Calculated properties

## gas-phase silylation Cu(dmap)2 + SiH4 → Cu(SiH3)(dmap) + Hdmap, Hdmap: 1-dimethylamino-2-propanol, dmap: 1-dimethylamino-2-propoxide
ωB97X-D3(BJ) results
Cu–O bond distance (reacting bond, first reactant): 1.88 Å
first-reactant Mayer bond order for the Cu–O bond that undergoes reaction: 1.17
Hirshfeld charge q_Cu in reactant 1: 0.57 e
internuclear distance of the reacting H–Si bond in the second reactant: 1.48 Å
Mayer bond order of the reacting H-Si bond in the second reactant: 0.96

## gaseous [Cu(OAc)]2
PBE0-D3(BJ) results
d(Cu-O), centre to ligand: 1.856 Å
IAO net atomic charge on the central copper atom: 0.61 e
Q_Bader of the central Cu: 0.65 e
distance between the two central atoms: 2.486 Å

## gaseous Cu(P(CH3)3)(acac), acac: acetylacetonate
PBE0-D3(BJ) results
center-to-ligand Cu-O distance: 1.961 Å
center-to-ligand Cu-P distance: 2.122 Å
Knizia IAO charge on the central Cu atom: 0.63 e
Bader partial charge on the central copper atom: 0.54 e

## gaseous Cu(acac), acac: acetylacetonato
PBE0-D3(BJ) results
d(Cu-O), centre to ligand: 1.877 Å
IAO net atomic charge on the central copper atom: 0.71 e
Q_Bader of the central Cu: 0.69 e

## gaseous Cu(acac)(N2), acac: acetylacetonato
PBE0-D3(BJ) results
d(Cu-O), centre to ligand: 1.925 Å
d(Cu-N), centre to ligand: 1.797 Å
IAO net atomic charge on the central copper atom: 0.82 e
Q_Bader of the central Cu: 0.83 e

## gas-phase protolysis Cu(hfac)(vtms) + HCl → Cu(vtms)Cl + Hhfac, Hhfac: hexafluoroacetylacetone (enol), hfac: hexafluoroacetylacetonate, vtms: vinyltrimethylsilane, SiC5H12
ωB97X-D3(BJ) results
Cu–O bond distance (reacting bond, first reactant): 1.97 Å
first-reactant Mayer bond order for the Cu–O bond that undergoes reaction: 0.84
Hirshfeld charge q_Cu in reactant 1: 0.46 e
internuclear distance of the reacting H–Cl bond in the second reactant: 1.28 Å
Mayer bond order of the reacting H-Cl bond in the second reactant: 0.99

## gaseous Cu(hfac)(PF3), hfac: hexafluoroacetylacetonato
PBE0-D3(BJ) results
d(Cu-O), centre to ligand: 1.942 Å
d(Cu-P), centre to ligand: 2.077 Å
IAO net atomic charge on the central copper atom: 0.69 e
Q_Bader of the central Cu: 0.65 e

## the transition state of the gas-phase ligand exchange Cu(dmap)2 + BH3 → CuH(dmap) + BH2OCH(CH2N(CH3)2)(CH3), doublet path, step 2 of 2; dmap: 1-dimethylamino-2-propoxide
ωB97X-D3(BJ) results
scissile Cu–O bond distance: 2.07 Å
Mayer bond order of the Cu–O bond broken in the reaction: 0.31
scissile B–H bond distance: 1.85 Å
Mayer bond order of the B–H bond broken in the reaction: 0.26
d(Cu–H) for the bond formed by the reaction: 1.57 Å
Cu-H MBO (bond formed on reaction): 0.71

## gas-phase ligand exchange Cu(acac)2 + SiH2Cl2 → Cu(acac)Cl + SiH2ClOC(CH3)(CHC(CH3)(O)), acac: acetylacetonate
ωB97X-D3(BJ) results
Cu–O bond distance (reacting bond, first reactant): 1.92 Å
first-reactant Mayer bond order for the Cu–O bond that undergoes reaction: 1.16
Hirshfeld charge q_Cu in reactant 1: 0.65 e
internuclear distance of the reacting Si–Cl bond in the second reactant: 2.04 Å
Mayer bond order of the reacting Si-Cl bond in the second reactant: 1.18
Hirshfeld (stockholder) charge of silicon in the second reactant: 0.35 e

## gas-phase ligand exchange Cu(acac)2 + BH3 → CuH(acac) + BH2OC(CH3)(CHC(CH3)(O)), acac: acetylacetonate
ωB97X-D3(BJ) results
Cu–O bond distance (reacting bond, first reactant): 1.92 Å
first-reactant Mayer bond order for the Cu–O bond that undergoes reaction: 1.16
Hirshfeld charge q_Cu in reactant 1: 0.65 e
internuclear distance of the reacting B–H bond in the second reactant: 1.20 Å
Mayer bond order of the reacting B-H bond in the second reactant: 0.98
Hirshfeld (stockholder) charge of boron in the second reactant: 0.18 e

## gas-phase ligand exchange Cu(dmap)2 + Si2H6 → CuH(dmap) + CH3N(CH3)CH2CH(CH3)OSiH2SiH3, dmap: 1-dimethylamino-2-propoxide
ωB97X-D3(BJ) results
Cu–O bond distance (reacting bond, first reactant): 1.88 Å
first-reactant Mayer bond order for the Cu–O bond that undergoes reaction: 1.17
Hirshfeld charge q_Cu in reactant 1: 0.57 e
internuclear distance of the reacting Si–H bond in the second reactant: 1.49 Å
Mayer bond order of the reacting Si-H bond in the second reactant: 0.95
Hirshfeld charge of the reacting Si atom in the second reactant: 0.2 e